Mo<sub>2</sub>S<sub>3</sub>Te [P-3m1, No. 164] (P3m1-type order, 5% pairs of dissimilar atoms) was studied in MACE-MPA-0+D3(BJ) (machine-learned potential), where its ΔE<sub>f</sub> equals -0.76 eV per atom.
Zn<sub>2</sub>SnGeO<sub>6</sub> [R3, No. 146] was studied in MACE-MPA-0 (machine-learned potential) (remark: without LO-TO splitting), where its highest Γ-point phonon frequency equals 607 cm⁻¹.
NbCu [Pm-3m, No. 221] was studied in DFT-PBEsol (remark: doubtful), where its DOS within ~0.2 eV of E<sub>F</sub> equals 0.640 states/eV per atom.
Within PBE0@PBE, Ruddlesden-Popper Ba<sub>2</sub>SnO<sub>4</sub> (biaxially strained by -1.5% in the (110) plane) is found to have a computed bandgap of 5.27 eV.
PbCdH3F3 [Pmmm] was studied in DFT-PBE, where its volume equals 19.1 Å³/atom.
ZnNiPCl [I-4m2, No. 119] was studied in MACE-MPA-0 (machine-learned potential), where its volume equals 17.1 Å³/atom.
Within DFT-PBEsol, sulvanite-type Cu3TaS4 [P-43m] is found to have a lowest optical-branch frequency at the BZ center (negative for an imaginary mode) of 90.32 cm⁻¹.
Ga<sub>3</sub>AsSb<sub>2</sub> [I-4m2, No. 119] (biaxially strained by -1.5% in the (001) plane) was studied in DFT-PBEsol, where its relative change in the (001) interplanar spacing equals 1.370 %.
Within PBE0@PBE, a two-dimensional (2D) nanosheet of WMoO<sub>4</sub> is found to have a CBM depth below vacuum of 4.64 eV.
TaInS<sub>2</sub> [P6<sub>3</sub>/mmc, No. 194] was studied in DFT-PBE, where its DOS within ~0.2 eV of E<sub>F</sub> equals 0.383 states/eV per atom.
V<sub>2</sub>W<sub>3</sub> [C2/m, No. 12] (+3.6% [001] uniaxial strain) was studied in DFT-PBE, where its DOS within ~0.2 eV of E<sub>F</sub> equals 0.589 states/eV per atom.
Pt<sub>2</sub>PdSi [P2<sub>1</sub>/m, No. 11] was studied in PET-OMat-S (machine-learned potential), where its volume equals 16.5 Å³/atom.
Within DFT (LDA), α-MnTe (remark: doubtful) is found to have a DOS within ~0.2 eV of E<sub>F</sub> of 0.282 states/eV per atom.
Within DFT-PBEsol, Rb<sub>2</sub>CoSe<sub>2</sub> [Ibam, No. 72] (at the lattice parameters of Cs<sub>2</sub>CoSe<sub>2</sub>) is found to have a mean NN distance of 2.837 Å and a Rb-site bond length averaged over the 10 nearest neighbours of 3.698 Å.
ZrVN2 [P-6m2] was studied in DFT-PBE, where its DOS within ~0.2 eV of E<sub>F</sub> equals 0.515 states/eV per atom and its ⟨v<sub>F</sub>⟩ equals 2.951 10⁵ m/s.
Within DFT-PBE, ZrSi<sub>6</sub>C<sub>5</sub>Ge<sub>2</sub> [R3m, No. 160] is found to have a DOS within ~0.4 eV of E<sub>F</sub> of 0.224 states/eV per atom.